DFT results

At the DFT-PBE level, a neutral interstitial boron atom in alpha-dicobalt silicide (supercell size: 24 atoms) shows an average DOS within approximately ±0.4 eV of the Fermi level of 0.833 states/eV per atom, a degree of spin polarisation around EF of -12.01 %, a net μ_spin per cell of 5.363 μ_B and a maximum site-projected spin moment of 0.522 μ_B.
At the r2SCAN+rVV10 level, Bi substituting for Nb in NbWSe4 (P-3m1) (25% Bi) shows an average DOS within approximately ±0.4 eV of the Fermi level of 0.378 states/eV per atom.